CuPt-ordered InAs₀.₅Sb₀.₅, germanium on the antimony site (Ge_Sb), substitution level 1/7 by DFT-PBEsol -> substitution energy 0.61 eV
Ga₂AlP₂Sb (P3m1, no. 156), germanium on the phosphorus site (Ge_P) (next to 1 Al and 3 Ga), substitution level 1/8 by DFT-r2SCAN (remark: doubtful: it includes the strain energy of another functional's geometry) -> substitution energy 1.13 eV
Sr₂HfTiO₆ (I4/m, no. 87), lead on the strontium site (Pb_Sr), substitution level 1/6 by DFT (LDA) (remark: doubtful: it includes the strain energy of another functional's geometry) -> substitution energy 4.39 eV
MnSe (R3̄m, no. 166), antimony on the manganese site (Sb_Mn), substitution level 1/14 by DFT-PBEsol -> substitution energy 1.32 eV
InAl₂P₂As (P3m1, no. 156), selenium on the phosphorus site (Se_P) (next to 1 Al and 3 In), substitution level 1/8 by PBE+D3(BJ) (remark: doubtful: it includes the strain energy of another functional's geometry) -> substitution energy 0.42 eV
theta-Al₂Cu, lithium on the copper site (Li_Cu), substitution level 1/8 by MACE-MPA-0 (machine-learned potential) -> substitution energy 0.54 eV
2H-ZnS, phosphorus on the sulfur site (P_S), substitution level 1/18 by DFT-PBEsol -> substitution energy 2.47 eV
NiAl (R3̄m, no. 166), palladium on the nickel site (Pd_Ni), in-plane biaxial strain of +1.6%, (0001) orientation (pseudocubic {111}), 1-in-16 substitution by DFT-PBEsol (remark: doubtful: it includes the strain energy of another functional's geometry) -> substitution energy -0.64 eV
Bi2FeAlO6 (R3), Zn substituting for Fe, 1 in 4 by DFT-PBEsol (remark: not the ground state) -> substitution energy 0.04 eV
CoP3 (Im-3), Cu substituting for Co, 1 in 8 by revPBE (remark: doubtful: it includes the strain energy of another functional's geometry) -> substitution energy 2.83 eV
BiSb₃Se₃Te₃ (Cm, no. 8), phosphorus on the selenium site (P_Se) (site 2 of 3), substitution level 1/9 by PBE+D3 (remark: doubtful: it includes the strain energy of another functional's geometry) -> substitution energy 1.29 eV
TiWSi₄ (F222, no. 22), hafnium on the titanium site (Hf_Ti), substitution level 1/6 by DFT-PBEsol -> substitution energy 0.54 eV